- InGaZnO₄ (amorphous, low density, 5.24 g/cm³), Zn atom (bonded to 4 O at 1.89 to 2.02 Å), defect-free, quenched sample 4: r²SCAN with semicore states (remark: such values missed their lab check; a learned potential made the glass; the sign means little, as η is near 1) C_Q (e²qQ/h) of ⁶⁷Zn 20.0 MHz